DFT results

Within B3LYP-D4/C-PCM with no outer waters, [Ti(C3H2O4)(OH)3(H2O)]⁻ dissolved in water (distorted octahedral, singlet, ligand bound by 2 carboxyl O; ligand, in any protonation state: malonate) is found to have a highest harmonic vibrational frequency of 3828 1/cm.
the aqueous cleavage of the Si-Si bond of Si(BH3⁻)(SiH3)(OH)-SiH3 (a cluster model of silicon with boron) by OH⁻ (3 extra explicit H2O, [etchant] = 1 M, associative pathway) was studied in r2SCAN-D4/SMD//B3LYP-D4 (remark: this method missed its lab check; continuum solvation is poor at so high a charge), where its G(reactant complex) − G(separated reactants) at 25 °C equals 3.9 kJ mol⁻¹, its activation free energy from the separated reactants to the first transition state (Si–O bond formation) at 25 °C equals 73.8 kJ mol⁻¹, its free energy of intermediate 1 (adduct) at 25 °C with respect to the separated reactants equals 66.0 kJ mol⁻¹, its second-intermediate free energy referenced to the free reactants (bond broken, entering group bonded to the centre, 25 °C) equals 19.0 kJ mol⁻¹, its Gibbs free energy change at 25 °C from the isolated reactants to the third transition state (transfer of hydrogen) equals 12.4 kJ mol⁻¹ and its G(product complex) − G(separated reactants) at 25 °C equals -67.6 kJ mol⁻¹.
The reaction AlCl3(g) → AlCl2* + Cl* (dissociative adsorption; AlCl2 goes to the N rest atom and Cl to the Ga adatom) at an adatom and the nearest rest atom (bare Ga and bare N) on clean GaN(000-1) with a 2×2 Ga-adatom reconstruction (1.05 nm² surface cell) was studied in RPBE//r2SCAN+rVV10 (remark: not checked against measurements), where its adsorption energy of the reactant before it reacts (negative values mean binding) equals -2.97 eV and its product energy referenced to the separated reactants equals -3.59 eV.
The reaction O-H* + Hf(NMe2)4 → O-Hf(NMe2)3* + HNMe2 (first ligand exchange) on 4H-SiC(0001), with one OH on each top Si atom (0.98 nm² surface cell) was studied in transition-state theory on rev-vdW-DF2//r2SCAN+rVV10 (remark: r2SCAN+rVV10 missed its lab check on barriers; a barrierless path may exist; a lower path may exist; on the hexagonally stacked one of this polytype's two terraces), where its log10 k (s⁻¹) for barrier crossing from the adsorbed state, 100 °C equals 11.1, its log10 k (s⁻¹) for barrier crossing from the adsorbed state, 200 °C equals 11.5, its log10 k (s⁻¹) for barrier crossing from the adsorbed state, 300 °C equals 11.7 and its log10 k (s⁻¹) for barrier crossing from the adsorbed state, 400 °C equals 11.9.
Within ωB97M-V//ωB97X-D3(BJ), the gas-phase dissociation TeCl(NMe2)⁺ → Te(NMe2)⁺ + Cl (remark: not checked against measurements; spin-contaminated) is found to have a dissociation energy D_0 of 2.38 eV.
Mo_Ta substitutional defect in amorphous Cu50Ta50 (site average) was studied in RPBE on r2SCAN geometries (remark: not checked against measurements; a learned potential made the glass; some hops don't start from their lowest state; only 2 sites gave a value; sites were chosen for an easy hop of the host's atom), where its Eb(solute–V_Ta), neighbouring pair, positive for attraction equals -0.34 eV and its Em (hop into adjacent Ta vacancy) equals 0.60 eV.
A Zn atom (bonded to 4 O at 1.90 to 2.42 Å) in amorphous In-Ga-Zn oxide (In:Ga:Zn = 5:1:6) (defect-free, quenched sample 3) was studied in HSE06 on r2SCAN geometries (remark: such values missed their lab check; a learned potential made the glass), where its ⁶⁷Zn quadrupolar coupling constant C_Q equals 43.3 MHz.
Within r2SCAN+rVV10, zinc blende AlN with Lu on 4.17% of the cation sites (stress-free, one quasi-random Al46Lu2N48 cell) (remark: not checked against measurements) is found to have an a of 4.396 Å.
Within HSE, a N(O) center in θ-aluminum(III) oxide (ground-state configuration in each charge state) (remark: not checked against measurements) is found to have a hydrostatic strain-induced shift in formation energy for charge state q = +1 at ΔV/V = -1.5%, with EF at the valence band maximum of 74 meV, a hydrostatic strain-induced shift in formation energy for charge state q = +1 at ΔV/V = +1.5%, with EF at the valence band maximum of -72 meV, a formation enthalpy change of the defect in charge state +1 with -2% equibiaxial strain in the (001) plane, Fermi energy at the valence-band edge of 473 meV, a formation enthalpy change of the defect in charge state +1 with +2% equibiaxial strain in the (001) plane, Fermi energy at the valence-band edge of -446 meV, a formation energy relative to the unstrained crystal at -1% strain under [100] uniaxial stress, charge +1, Fermi energy at the valence band edge of 135 meV and a formation energy relative to the unstrained crystal at +1% strain under [100] uniaxial stress, charge +1, Fermi energy at the valence band edge of -131 meV.
Within r2SCAN+rVV10, bis(ethylcyclopentadienyl)ruthenium adsorbed on a full inhibitor layer of pyridine (bound by pyridine → C5H4N* + ½ H2; 4.6 per nm²) on bare Mo(110) (1.54 nm² cell) (remark: not checked against measurements) is found to have an E_ads of the molecule (negative = bound) of -0.78 eV.
A Ga atom (bonded to 4 O; 3.53 Å from the defect) at interstitial H (charge -1; as H on metal; nearest metals Ga at 1.5 Å, Zn at 2.6 Å, Ga at 3.0 Å, Ga at 3.0 Å and Ga at 3.1 Å) in a-InGaZnO (In:Ga:Zn = 1:3:2) was studied in r²SCAN (remark: such values missed their lab check; a learned potential made the glass; usually not the lowest form at this charge), where its gallium-71 quadrupolar coupling C_Q equals -10.9 MHz and its EFG tensor asymmetry equals 0.54.
Within PBEsol on HSE06 geometries, Cr on Zn's site in wurtzite ZnO [P63mc] (charge +2, spin 1, about C3v symmetry) is found to have a total spin population on the Cr atoms of 1.78 electrons, a total spin population on the O atoms of 0.16 electrons and a total spin population on the Zn atoms of 0.06 electrons.
Within r²SCAN, P substituting for Ni at the coincidence interface of NiAl(110) with Ru(0001) (one solute atom per 0.93 nm², matched at 8:15 surface cells, rotated by 30°, Ru strained by -0.2% and -2.2%) (remark: not checked against measurements; an idealized interface, with no sites tried inside the Ru; the conductor would break within itself first) is found to have a surface segregation energy of a substitutional solute from bulk NiAl onto the NiAl fracture surface (< 0 when bound) of -2.02 eV.
Within rev-vdW-DF2, PF2 adsorbed on Rh(111) (remark: this method missed its lab check) is found to have a ΔE_form with HF, PH3 and H2 gases as the energy reference of -2.91 eV.
Within GGA-PBEsol, Pt_2 cluster on the clean GaAs(110) surface (best structure found, including reacted configurations) (remark: the same calculation in r2SCAN+rVV10 missed its lab check; an atom lies within the surface; it reacts with the surface, and a lower structure may well be missing) is found to have an Eb = [n E_adatom/slab − E_cluster/slab − (n − 1) E_slab]/n of 0.04 eV and an E_f/atom, referenced to the bulk metal of 0.74 eV.
atomic Cl adsorbed on TiN(111), with a full layer of NH in the places of the next N (adsorbate surface density 1.08 × 10¹⁸ m⁻²) was studied in r2SCAN+rVV10 (remark: an idealized termination), where its shortest H···Cl hydrogen-bond distance (surface N-H donor) equals 2.17 Å.